Computed values

orthorhombic Al2BiLaO6 (space group Imm2) (under uniaxial strain of +3% in the [100] direction) was studied in RS-DDH+SOC, where its theoretical band gap Eg equals 4.74 eV. Within r2SCAN+SOC, La3Tl3S3Te2Se (space group Cm) is found to have a theoretical band gap Eg of 1.80 eV. Within hybrid DFT (HSE06), monoclinic AlGa2B2N5 (space group Cm) is found to have a theoretical band gap Eg of 3.81 eV. Within DFT (r2SCAN), tetragonal AlGa2ZnBa (space group I-4m2) (under uniaxial strain of +2% in the [001] direction) is found to have a theoretical band gap Eg of 0.00 eV. Within B1WC, orthorhombic ordered In0.75Ga0.25P0.75Sb0.25 (space group Pmm2) is found to have a theoretical band gap Eg of 0.50 eV. Within DD-RSH-CAM+SOC, tetragonal ordered Cd0.25Hg0.5Mg0.25Te (space group I-4) is found to have a theoretical band gap Eg of 1.05 eV. tetragonal PbCdNa2O4 (space group I-42m) was studied in r2SCAN+rVV10, where its theoretical band gap Eg equals 1.20 eV. TlPF6 (space group R-3m) (+0.8% biaxial strain in the (0001) plane) was studied in hybrid DFT (HSE06), where its theoretical band gap Eg equals 7.35 eV.